Computed values

## Ta$_{4}$B$_{3}$P (R-3m)
r²SCAN results
volume: 13.1 Å³ per atom

## BiGaO$_{2}$S (P4mm)
LDA results
elastic Debye temperature: 336.6 K

## C$_{7}$H$_{6}$FN$_{3}$O$_{4}$S$_{2}$ (P1), under biaxial strain of -1.2% in the (001) plane
r2SCAN+D3(BJ) results
remark: doubtful: the cell isn't fully relaxed
volume: 10.8 Å³ per atom

## ZnRhSi2 (P4/nmm)
LDA results
energy of formation: -0.35 eV per atom

## NiCo$_{2}$Sn$_{2}$ (Pmma)
PBEsol results
density of states within about 0.2 eV of the Fermi level: 0.748 states/eV per atom
spin polarisation near the Fermi level: -9.53 %
largest spin moment on one atom: 0.398 μB

## ZrV2Se4Te2 (P3m1), spins ferromagnetic
rev-vdW-DF2 results
energy of formation: -0.73 eV per atom

## Ba2PH (P4/nmm)
r²SCAN results
bulk modulus: 37 GPa

## α-tantalum hemicarbide
TASK results
density of states within about 0.2 eV of the Fermi level: 0.218 states/eV per atom

## Al$_{2}$SSe$_{2}$ (I4$_{1}$md), P = 2 GPa
GLLB-SC results
computed band gap: 4.25 eV

## Ti6AlSnC2 (Fm-3m)
MACE-MPA-0 (machine-learned potential) results
volume: 14.7 Å³ per atom

## TiNi$_{4}$Si$_{5}$ (P4/mmm)
PET-OMat-S (machine-learned potential) results
elastic constant C44: 16.09 GPa
Poisson's ratio (Hill average): 0.427
longitudinal speed of sound in a polycrystal: 5.719 km/s
transverse speed of sound in a polycrystal: 2.036 km/s
elastic Debye temperature: 301.8 K

## TaVNi$_{4}$ (Pmmn)
HISS results
density of states within about 0.4 eV of the Fermi level: 0.301 states/eV per atom

## FeSi$_{5}$ (I4/mcm), constrained to the FeGa$_{5}$ lattice
PBEsol results
net moment: 0.20 μB per atom

## VNbCN (C2/m), at 3 GPa
r²SCAN results
longest distance from Nb to its first shell of neighbours: 2.211 Å
change in volume: -1.001 %

## MnGa$_{4}$ (Im-3m), under biaxial strain of +1% in the (110) plane
PBEsol results
remark: not the ground state
density: 6.528 g/cm³
mean distance to the nearest neighbour: 2.396 Å
shortest distance from Mn to its first shell of neighbours: 2.386 Å
longest distance from Mn to its first shell of neighbours: 2.410 Å
strain normal to the (110) plane: -0.559 %

## lead tetragermanate (C2), ε = +3.6% along [100], all other strain components zero
PBEsol results
energy relative to the unstrained cell: 7.863 meV/atom
uniaxial stress, positive in tension: 5.452 GPa